compound, system, method, remark, result
an extra C atom in amorphous W4N, "in one cell, at the most stable site, with nearby atoms W 2.14, W 2.14, W 2.17, W 2.26, W 2.29, W 2.42, W 2.43 Å away", DFT-r2SCAN, a learned potential made the glass, Bader charge on C -1.58 e; partial atomic volume Ω_C (rough estimate) 3.0 Å3; largest single-atom displacement in the host matrix (species: W) 0.26 Å
pristine cobalt (0001) substrate, "C atom (bonded to O and Ru, and to 3 Co of the surface; one of 2 alike) of intact adsorbed tricarbonyl(1,3-cyclohexadiene)ruthenium, coverage 1.19 × 10¹⁴ cm⁻²", r2SCAN on r2SCAN+rVV10 geometries, -, "ground-state Bader charge of C 0.44 e; C Bader charge (core-hole state, incl. hole charge) -0.24 e; spin magnetic moment localised on the carbon site in the ground state (GS) -0.07 μB; spin magnetic moment localised on the carbon site with the core-level vacancy present -0.12 μB; number of electrons gained by the adsorbate on core-hole formation from Bader analysis, which overestimates the charge transfer 1.09; spread of initial-state C 1s binding-energy shifts over like sites (maximum minus minimum) 0.10 eV"
hydroxylated (001) surface of monoclinic ZrO2 with 7.5 bridging OH groups per nm², "C atom (in C7H12HfNO; bonded to 3 H and N; one of 2 alike) of the adsorbed product of the step O-Hf(C5H5)(NMe2)2* + H2O → O-Hf(C5H5)(NMe2)(OH)* + HNMe2 (earlier: HfCp(NMe2)3 binds at O-H and loses NMe2 as HNMe2), coverage 0.93 × 10¹⁴ cm⁻²", r2SCAN on r2SCAN+rVV10 geometries, the product may have lower forms, "ground-state Bader charge of C 0.36 e; C Bader charge (core-hole state, incl. hole charge) -0.77 e; number of electrons gained by the adsorbate on core-hole formation from Bader analysis, which overestimates the charge transfer 0.14"
"fluorinated w-ZnO(10-10), 11.9 F nm⁻²", "C atom (bonded to H and 2 C) of intact adsorbed hexafluoroacetylacetone (enol), coverage 0.75 × 10¹⁴ cm⁻²", r2SCAN on r2SCAN+rVV10 geometries, "the surface is metastable, as it has a lower form; at best metastable, as a reacted form is lower; a bond of the surface opens; less sure, as electrons probably drifted into a level that the hole pulls down", "C Bader charge (core-hole state, incl. hole charge) -1.22 e; number of electrons gained by the adsorbate on core-hole formation from Bader analysis, which overestimates the charge transfer 0.16"